Formula	Symmetry	Method	Effective mass of electrons [m_0]
bismuth lead tantalum oxide (BiPb₂TaO₆)	C2/m	mBJ	0.59